{"formula": "CuAu-I ordered InGaAs2", "sg": "P-4m2", "case": "Au on Ga's site, an ordered alloy, in its lowest form at each charge", "xc": "DFT (r2SCAN)", "remark": "not checked against measurements", "relaxation volume (charge -1, Fermi level at the valence band top) [Å³]": 3.8, "relaxation volume (charge -1, Fermi level at the conduction band bottom) [Å³]": -11.6, "slope of the formation energy with tensile biaxial strain in the (001) plane (charge -1, Fermi level at the valence band top) [meV/%]": -51, "slope of the formation energy with tensile strain under uniaxial stress along [100] of the tetragonal cell (charge -1, Fermi level at the valence band top) [meV/%]": -25}
{"formula": "LaAlO3 with an amorphous structure", "case": "reaction Al-O + CH3OH → Al-OCH3 + H-O of one molecule with one Al-O bond, for cleavage of one typical 1.75 Å bond between the Al under attack (bound to 4 O) and the departing O (bound to 2 Al and 2 La, at 85°, 121° and 126° to that bond)", "xc": "r2SCAN on r2SCAN+rVV10 geometries", "remark": "barely checked against measurements; a learned potential made the glass; other bonds change too; probably about 0.2 eV too low, to judge by coupled cluster on molecules; the search is unsure in glasses with a metal; includes the molecule's move from another atom, where it may react more easily; the attacked bond doesn't fully break; a higher saddle may lie on the way", "activation barrier (from the molecule's lowest state beside the bond) [eV]": 0.68}
{"formula": "diamond cubic Si", "case": "(B_Si + Pt_Si) complex, lowest-energy structure taken separately for each charge", "xc": "hybrid DFT (HSE06)", "change in formation energy at a hydrostatic volume change of -1.5% (charge +1, Fermi level at the valence band top) [meV]": -180, "change in formation energy at a hydrostatic volume change of +1.5% (charge +1, Fermi level at the valence band top) [meV]": 172, "change in formation energy at -2% biaxial strain in the (001) plane in the most favourable orientation (charge +1, Fermi level at the valence band top) [meV]": -237, "change in formation energy at +2% biaxial strain in the (001) plane in the most favourable orientation (charge +1, Fermi level at the valence band top) [meV]": 430, "change in formation energy at -1% strain under uniaxial stress along [110] in the most favourable orientation (charge +1, Fermi level at the valence band top) [meV]": 0, "change in formation energy at +1% strain under uniaxial stress along [110] in the most favourable orientation (charge +1, Fermi level at the valence band top) [meV]": 102}
{"formula": "clean Si0.5Ge0.5(100) p(2x2) slab with tilted dimers", "case": "one impact of a neutral 5 eV H atom, along the surface normal, targeted 0.1 Å off the highest Si atom, path 0.10 Å from Si (0.9 Å deep) and 1.97 Å from Ge (3.1 Å deep), 0 K slab, depth zero at the host's highest atom, positive downward", "xc": "r2SCAN molecular dynamics", "remark": "one trajectory, not a mean", "gain in potential energy (at 0.3 fs) [eV]": -0.14, "gain in potential energy (at 2.3 fs) [eV]": -0.47, "gain in potential energy (at 4.2 fs) [eV]": -1.50, "gain in potential energy (at 6 fs) [eV]": 0.30, "gain in potential energy (at 6.9 fs) [eV]": 4.70, "gain in potential energy (at 9.1 fs) [eV]": -1.74}
{"formula": "hydroxyl-terminated α-Al2O3(0001) (15.3 μ-OH/nm²)", "case": "band of the C-C stretch of CH bonded to two C (mixed with the bend of CH bonded to two C; the highest in wavenumber of 3 such; 2 modes per cell) at the reacting site after the step O-H* + SiPh(OMe)3 → O-SiPh(OMe)2* + MeOH, cell area 1.4 nm²", "xc": "r2SCAN+rVV10", "remark": "the product may have lower forms", "mean length of the stretching bonds [Å]": 1.394, "Cartesian force constant between the bond's two atoms (along the bond) [eV/Å²]": 31.8, "share of the named motion in the band [%]": 70}
{"formula": "otherwise H-covered Ge(110)", "case": "reaction Ga(C2H5)3(g) → Ga(C2H5)2* + C2H5* (dissociative adsorption) at two bonded surface atoms (bare Ge and bare Ge), 1.36 nm² cell", "xc": "transition-state theory on rev-vdW-DF2//r2SCAN+rVV10", "remark": "r2SCAN+rVV10 missed its lab check on barriers; a lower path may exist", "log10 of the rate constant of crossing the barrier in s⁻¹ (from the adsorbed state, 300 °C)": 10.3, "log10 of the rate constant of crossing the barrier in s⁻¹ (from the adsorbed state, 400 °C)": 10.7, "log10 of the rate constant of crossing the barrier in s⁻¹ (from the adsorbed state, 500 °C)": 10.9}
{"formula": "pristine Ta(110)", "case": "Cl atom (in Cl3Hf; bonded to Hf) of the adsorbed product of the step HfCl4 → HfCl3* + Cl*, at a coverage of 0.81/nm²", "xc": "r2SCAN ΔSCF on r2SCAN+rVV10 geometries", "remark": "not checked against measurements; the product may have lower forms", "initial-state part of the Cl 2p3/2 shift (relative to Cl bonded to Hf in gaseous HfCl4, after adding the adsorbate-free surface's work function) [eV]": -0.21}
{"formula": "In3AlAs4", "sg": "P-43m, no. 215", "case": "Sc_In defect, chemically ordered alloy, growth conditions giving the lowest formation energy, Δμ(Sc) = -2.51 eV, Δμ(In) = 0 eV with respect to elemental Sc and In", "xc": "r2SCAN+rVV10 with HSE06 band edges", "remark": "not checked against measurements", "formation energy with Fermi level at valence band top (charge 0) [eV]": 1.31, "formation energy with Fermi level in mid gap [eV]": 1.31}
{"formula": "O diffusion in fcc Ir (bulk)", "xc": "RPBE", "remark": "the same calculation in r2SCAN missed its lab check", "migration barrier of the interstitial O [eV]": 2.21}
{"formula": "amorphous In-Ga-Zn oxide (In:Ga:Zn = 3:2:1)", "case": "O atom (neighbours In at 2.06 Å (which has 4 O), In at 2.21 Å (5 O), In at 2.21 Å (6 O), In at 2.37 Å (6 O); 2.76 Å from the defect) at an O vacancy (charge +2; the missing O was bonded to 4 In; nearest metals In at 2.2 Å, In at 2.4 Å, In at 2.5 Å, In at 2.5 Å and In at 3.0 Å)", "xc": "HSE06 on r2SCAN geometries", "remark": "such values missed their lab check; a learned potential made the glass", "quadrupole coupling C_Q of ¹⁷O [MHz]": -3.00, "field-gradient asymmetry η": 0.56}
{"formula": "Ru(0001) with 1 ML of H in fcc sites", "case": "N atom (bonded to 3 C and Al) of intact adsorbed AlH3(NMe3), at a coverage of 0.99/nm²", "xc": "PBEsol ΔSCF on r2SCAN+rVV10 geometries", "remark": "its lab check passed, but had no case like this; the hole is probably overscreened in this small cell", "core-level N 1s binding energy (from the Fermi level, calibrated to one measured line) [eV]": 401.26}
{"formula": "zinc-blende GaAs", "case": "W_i defect, total magnetization (μB): 2 for q = +2, 1 for q = +1", "xc": "DFT (r2SCAN)", "remark": "from an extrapolated curve; such barriers missed their lab check, and real ones can be far lower", "classical capture barrier from the configuration-coordinate curves (electron capture at charge +2) [eV]": 0.42, "classical capture barrier from the configuration-coordinate curves (hole capture at charge +1) [eV]": 0.02}
{"formula": "GeO2 with an amorphous structure", "case": "one NH3 molecule, static, min.-energy site, 1 cell, d(center–nearest atom) = 2.49 Å in pristine glass, min. contact d(H···O) = 1.98 Å", "xc": "r2SCAN+rVV10", "remark": "a learned potential made the glass", "harmonic wavenumber of the guest with the glass held still (7th highest mode) [cm-1]": 790, "harmonic wavenumber of the guest with the glass held still (8th highest mode) [cm-1]": 720, "harmonic wavenumber of the guest with the glass held still (9th highest mode) [cm-1]": 380, "harmonic wavenumber of the guest with the glass held still (10th highest mode) [cm-1]": 280, "harmonic wavenumber of the guest with the glass held still (11th highest mode) [cm-1]": 190}
{"formula": "V adatom on Ag(111)", "xc": "transition-state theory on r2SCAN+rVV10", "remark": "this method missed its lab check on barriers; only a scale, as the barrier is under 3 kT", "rate per path of hopping in the easiest direction (25 °C) [s⁻¹]": 3.9e+11, "rate per path of hopping in the easiest direction (100 °C) [s⁻¹]": 5.2e+11, "rate per path of hopping in the easiest direction (250 °C) [s⁻¹]": 7.3e+11, "rate per path of hopping in the easiest direction (400 °C) [s⁻¹]": 8.9e+11}
{"formula": "the reactant complex of the gas-phase ligand exchange SiH(OCH3)3 + BH3 → SiH2(OCH3)2 + BH2OCH3", "case": "singlet", "xc": "PW6B95-D3(BJ)//ωB97X-D3(BJ)", "remark": "not checked against measurements", "enthalpy at 298 K relative to the separated reactants [kJ/mol]": -79.8}
{"formula": "thermal ALD of W on W(110) from WH2Cp2, then chd", "case": "doses: 10 Pa for 2 s then 100 Pa for 10 s, with 5 s purges, chd: 1,3-cyclohexadiene", "xc": "a mean-field microkinetic model on optB88-vdW//rev-vdW-DF2 (worse than guessing on published processes)", "remark": "this model missed its lab check; the precursor already loosens a ligand as it lands; the model has no sink for the precursor's carbon, so any that stays limits growth; no growth of W, with solid WC favoured; that may be false, as this functional puts deposition too far uphill", "net W growth per cycle (100 °C) [atoms/nm²]": 0.00}